First-principles data

| compound | case | theory | remark | Zn 1s BE shift (initial state only) vs. mean Zn BE of the defect-free film [eV] | initial-state zinc 1s core-electron binding energy minus that of the same atom without the defect [eV] |
|---|---|---|---|---|---|
| amorphous-phase InGaZnO$_4$ | Zn atom (bonded to 4 O; to 5 O without the defect; 2.32 Å from the defect) at an O vacancy (charge +2; the missing O was bonded to 1 Ga and 3 Zn; nearest metals Zn at 2.1 Å, Zn at 2.1 Å, Ga at 2.1 Å, Zn at 2.3 Å and Ga at 3.1 Å) | r²SCAN | not checked against measurements; a learned potential made the glass; without the cell's charged background, about 0.2 eV higher per unit of positive charge; with the core hole its sign may differ | 0.05 | 0.04 |